When the reaction Ru(tmm)(CO)3 → C7H5O3Ru* + H* (by C-H scission; Ru(tmm)(CO)3 = tricarbonyl(trimethylenemethane)ruthenium) at a full inhibitor layer of butanal (bound by butanal → C4H7O* + ½ H2; 4.0 per nm²) on bare (110) face of tungsten (1.48 nm² slab cell, gas phase at 10 Pa) is calculated with transition-state theory on optB88-vdW//r2SCAN+rVV10 (remark: not checked against measurements; an unconfirmed saddle; the inhibitors move aside, over an unknown barrier; with estimated vibrations), the log10 of the forward rate constant from the adsorbed state (s⁻¹) at 250 °C is -10.2.

We ran transition-state theory on rev-vdW-DF2//r2SCAN+rVV10 on the reaction C3H9Si* + H2 → C3H10Si + H* at a full inhibitor layer of (dimethylamino)trimethylsilane (bound by SiMe3(NMe2) + H* → SiC3H9* + C2H7N; 2.7 per nm²) on amorphous Al2O3 with 7.2 OH/nm² (1.11 nm² slab cell, gas phase at 10 Pa) (remark: r2SCAN+rVV10 missed its lab check on layers' densities and losses; one patch of a glass that a learned potential made; the slab has a lower form; with estimated vibrations) and found that its log10 of the forward rate constant from the adsorbed state (s⁻¹) at 250 °C is -13.0.

When the reaction O-H* + HfCp2Cl2 → O-Hf(C5H5)2Cl* + HCl (HfCp2Cl2 = dichlorobis(cyclopentadienyl)hafnium) at a full inhibitor layer of acetylacetone (enol) (bound by Hacac + OH* → C5H7O2* + H2O; 3.3 per nm²) on amorphous HfO2 with 6.7 OH/nm² (1.19 nm² slab cell, gas phase at 10 Pa) is calculated with transition-state theory on HSE06-D3(BJ)//r2SCAN+rVV10 (remark: not checked against measurements; from a constrained structure, not a true saddle; one patch of a glass that a learned potential made; with estimated vibrations), the log10 of the forward rate constant from the adsorbed state (s⁻¹) at 250 °C is -21.2.

When the reaction [C2H3O2]* + Ru(EtCp)2 → EtCp* + [C2H3O2]Ru(EtCp) (Ru(EtCp)2 = bis(ethylcyclopentadienyl)ruthenium) at a full inhibitor layer of acetic acid (bound by AcOH + OH* → C2H3O2* + H2O; 0.7 per nm²) on amorphous SiO2 with a methylated surface, used as a model of SiOCH, having 2.8 Si-CH3 and 1.4 OH per square nanometer (1.45 nm² slab cell, gas phase at 10 Pa) is calculated with transition-state theory on HSE06-D3(BJ)//r2SCAN+rVV10 (remark: not checked against measurements; a higher saddle may lie on the way; from a constrained structure, not a true saddle; one patch of a glass that a learned potential made; the slab may have a lower form; with estimated vibrations), the log10 of the forward rate constant from the adsorbed state (s⁻¹) at 250 °C is -18.0.

When the reaction [C5HF6O2]* + HfCp(NMe2)3 → NMe2* + [C5HF6O2]Hf(C5H5)(NMe2)2 (HfCp(NMe2)3 = (cyclopentadienyl)tris(dimethylamido)hafnium) at a full inhibitor layer of hexafluoroacetylacetone (enol) (bound by Hhfac + NH2* → C5HO2F6* + NH3; 1.7 per nm²) on amorphous Si3N4 with surface densities of 4.3 NH2 and 4.3 NH per nm² (1.16 nm² slab cell, gas phase at 10 Pa) is calculated with transition-state theory on HSE06-D3(BJ)//r2SCAN+rVV10 (remark: not checked against measurements; a higher saddle may lie on the way; its edge-sharing tetrahedra may be unusually reactive; one patch of a glass that a learned potential made; the slab has a lower form; with estimated vibrations), the log10 of the forward rate constant from the adsorbed state (s⁻¹) at 250 °C is -21.1.

We ran transition-state theory on optB88-vdW//r2SCAN+rVV10 on the reaction Ru(dmbd)(CO)3 → Ru(dmbd)(CO)2* + CO* (Ru(dmbd)(CO)3 = tricarbonyl(2,3-dimethylbutadiene)ruthenium) at a full inhibitor layer of ethanol (bound by EtOH → C2H5O* + ½ H2; 4.7 per nm²), less one molecule per cell, on bare (111) face of copper (1.48 nm² slab cell, gas phase at 10 Pa) (remark: not checked against measurements; an unconfirmed saddle; the inhibitors move aside, over an unknown barrier; the top may be a constrained point on the way into the layer; with estimated vibrations) and found that its log10 of the forward rate constant from the adsorbed state (s⁻¹) at 250 °C is 0.7.

When the reaction AcOH → OAc* + H* (by O-H scission, opening one of the surface's Si-Si bonds; AcOH = acetic acid) on silicon (100) surface, 2×1 dimer reconstruction, with one hydrogen atom on each dimer atom (1.18 nm² slab cell, gas phase at 10 Pa) is calculated with transition-state theory on ωB97M-V//r2SCAN+rVV10 (remark: r2SCAN+rVV10 missed its lab check on sticking probabilities; with estimated vibrations), the log10 of the forward rate constant from the adsorbed state (s⁻¹) at 250 °C is -3.7.

When the reaction HfCp(NMe2)3 → Hf(C5H5)(NMe2)2* + NMe2* (HfCp(NMe2)3 = (cyclopentadienyl)tris(dimethylamido)hafnium) at a full inhibitor layer of 1,2,4-triazole (bound by triazole → C2H3N3*; 3.8 per nm²), less one molecule per cell, on bare (0001) face of ruthenium (1.57 nm² slab cell, gas phase at 10 Pa) is calculated with transition-state theory on rev-vdW-DF2//r2SCAN+rVV10 (remark: not checked against measurements; an unconfirmed saddle; with estimated vibrations), the log10 of the forward rate constant from the adsorbed state (s⁻¹) at 250 °C is -0.9.

We ran transition-state theory on optB88-vdW//r2SCAN+rVV10 on the reaction [C5H13O2Si]* + Mo(PhEt)2 → [C5H13O2Si]Mo(PhEt)* + PhEt (Mo(PhEt)2 = bis(ethylbenzene)molybdenum) at a full inhibitor layer of trimethoxy(propyl)silane (bound by Si(nPr)(OMe)3 → SiC5H13O2* + CH2O* + ½ H2; 2.0 per nm²) on bare (110) face of molybdenum (1.54 nm² slab cell, gas phase at 10 Pa) (remark: not checked against measurements; from a constrained structure, not a true saddle; with estimated vibrations) and found that its log10 of the forward rate constant from the adsorbed state (s⁻¹) at 250 °C is -2.4.

When the reaction [C6H6N]* + Hf(NMe2)4 → NMe2* + [C6H6N]Hf(NMe2)3 (Hf(NMe2)4 = tetrakis(dimethylamido)hafnium) at a full inhibitor layer of aniline (bound by aniline + OH* → C6H6N* + H2O; 2.7 per nm²) on amorphous MoO3 with an OH density of 4.1 nm⁻², as a model of native Mo oxide (1.46 nm² slab cell, gas phase at 10 Pa) is calculated with transition-state theory on HSE06-D3(BJ)//r2SCAN+rVV10 (remark: not checked against measurements; a structure isn't fully relaxed; an inhibitor lifts off the surface, over an unknown barrier; from a constrained structure, not a true saddle; its electronic state is in doubt; one patch of a glass that a learned potential made; with estimated vibrations), the log10 of the forward rate constant from the adsorbed state (s⁻¹) at 250 °C is 4.8.

When the reaction Ru(tmm)(CO)3 → C7H5O3Ru* + H* (by C-H scission; Ru(tmm)(CO)3 = tricarbonyl(trimethylenemethane)ruthenium) at a full inhibitor layer of aniline (bound by aniline → C6H6N* + ½ H2; 2.0 per nm²), less one molecule per cell, on bare Co(0001) (1.47 nm² cell, gas at 10 Pa) is calculated with transition-state theory on optB88-vdW//r2SCAN+rVV10 (remark: not checked against measurements; from a constrained structure, not a true saddle; other bonds change too; the inhibitors move aside, over an unknown barrier; the top may be a constrained point on the way into the layer; with estimated vibrations), the log10 of the forward rate constant from the adsorbed state (s⁻¹) at 250 °C is 5.4.

When the reaction [C3H7O]* + Ru(EtCp)2 → EtCp* + [C3H7O]Ru(EtCp) (Ru(EtCp)2 = bis(ethylcyclopentadienyl)ruthenium) at a full inhibitor layer of isopropanol (bound by iPrOH → C3H7O* + ½ H2; 5.0 per nm²), less one molecule per cell, on bare TiN(100) (1.78 nm² cell, gas at 10 Pa) is calculated with transition-state theory on optB88-vdW//r2SCAN+rVV10 (remark: not checked against measurements; from a constrained structure, not a true saddle; with estimated vibrations), the log10 of the forward rate constant from the adsorbed state (s⁻¹) at 250 °C is -42.6.

We ran transition-state theory on HSE06-D3(BJ)//r2SCAN+rVV10 on the reaction N-H* + Mo(cht)(CO)3 → N-Mo(CO)3(cht·H)* (Mo(cht)(CO)3 = tricarbonyl(cycloheptatriene)molybdenum) on AlN(0001) surface terminated by NH2 on three quarters of the top Al and by NH3 on the remaining quarter (1.00 nm² slab cell, gas phase at 10 Pa) (remark: r2SCAN+rVV10 missed its lab check on sticking probabilities; the polar slab has an unscreened field; with estimated vibrations) and found that its log10 of the forward rate constant from the adsorbed state (s⁻¹) at 250 °C is -14.7.

When the reaction O-[C3H9Si]* + MoO2Cl2 → O-MoOCl2(O[C3H9Si])* at a full inhibitor layer of (dimethylamino)trimethylsilane (bound by SiMe3(NMe2) + H* → SiC3H9* + C2H7N; 3.9 per nm²), less one molecule per cell, on amorphous Ta2O5 with 4.7 OH/nm² (1.27 nm² slab cell, gas phase at 10 Pa) is calculated with transition-state theory on HSE06-D3(BJ)//r2SCAN+rVV10 (remark: not checked against measurements; one patch of a glass that a learned potential made; the slab has a lower form; with estimated vibrations), the log10 of the forward rate constant from the adsorbed state (s⁻¹) at 400 °C is -3.0.

We ran transition-state theory on rev-vdW-DF2//r2SCAN+rVV10 on the reaction [C5H7O2]* + HfCl4 → Cl* + [C5H7O2]HfCl3* at a full inhibitor layer of acetylacetone (enol) (bound by Hacac + OH* → C5H7O2* + H2O; 2.0 per nm²) on amorphous TiO2 with 4.1 OH/nm² (1.46 nm² slab cell, gas phase at 10 Pa) (remark: not checked against measurements; a higher saddle may lie on the way; one patch of a glass that a learned potential made; with estimated vibrations) and found that its log10 of the forward rate constant from the adsorbed state (s⁻¹) at 250 °C is 1.4.